Formula, Space group, Case, Functional, Change in relaxation volume upon pair formation [Å3], Maximum displacement d_max of the host atoms [Å], C Bader charge [e], Shortest C-Ru interatomic distance [Å], Cl Bader charge [e], Shortest Cl-Ru interatomic distance [Å]
ruthenium (Ru), P6_3/mmc, "C-Cl pair, with C interstitial and Cl substituting off-center for Ru,, 96-site supercell, C–Cl distance 4.78 Å, no shared host neighbors, C coordinated by 6 Ru and Cl by 3 Ru", DFT (r2SCAN), -0.7, 0.18, -0.81, 1.94, -0.48, 2.30